Compound	Space group	System	Functional	Lattice constant a [Å]	Lattice constant b [Å]	Lattice constant c [Å]	Density [g/cm³]	Mean distance to the nearest neighbour [Å]	Shortest distance from Mo to its first shell of neighbours [Å]
WMoTe4	P21/m	-1.6% (001) biaxial strain	PBE+D3(BJ)	6.200	3.426	13.79	8.976	2.733	2.697